| compound | symmetry | theory | result |
|---|---|---|---|
| MgCo | No. 227 | r2SCAN | Co–Co nearest-neighbor distance 2.42 Å; distance between the nearest magnesium and cobalt atoms 2.80 Å |
| P$_4$ON$_6$ | No. 58 | r2SCAN | electron effective mass along c 0.41 mₑ; electron effective mass m$_e$* along the a direction 0.80 mₑ; electron effective mass m$_e$* along the b direction 1.2 mₑ |
| La$_2$GaSi$_2$ | No. 12 | r2SCAN | elastic tensor component C$_{11}$ 143 GPa; elastic tensor component C$_{12}$ 26.6 GPa; elastic tensor component C$_{13}$ 30.7 GPa; elastic tensor component C$_{22}$ 139 GPa; elastic tensor component C$_{23}$ 58.2 GPa; elastic tensor component C$_{33}$ 136 GPa |
| CrPt$_8$ | No. 139 | r2SCAN | principal EFG component V$_{zz}$ at the Cr site -0.43 ×10²¹ V/m²; Cr quadrupolar asymmetry parameter η$_Q$ 0.00; Cr NQCC (absolute value) 1.56 MHz; Cr NQR frequency ν$_{NQR}$ (highest line) 0.781 MHz |
| Na$_2$PuSe$_3$ | No. 12 | r²SCAN+rVV10 | net spin moment 0.00 μ_B/atom |
| TiIrAl | P63/mmc | r2SCAN | average volume per atom 14.8 Å³/atom |
| MnSc$_3$S$_6$ | No. 146 | r2SCAN | product of resistivity and electron mean free path along the least favourable axis 70.0 ×10⁻¹⁶ Ω m²; spin polarization of the current 100 % |
| ZrV$_2$O$_7$ | No. 205 | r2SCAN | principal EFG component V$_{zz}$ at the Zr site 0.41 ×10²¹ V/m²; Zr quadrupolar asymmetry parameter η$_Q$ 0.00; Zr NQCC (absolute value) 1.74 MHz; Zr NQR frequency ν$_{NQR}$ (highest line) 0.523 MHz; principal EFG component V$_{zz}$ at the V site 2.34 ×10²¹ V/m²; V quadrupolar asymmetry parameter η$_Q$ 0.00 |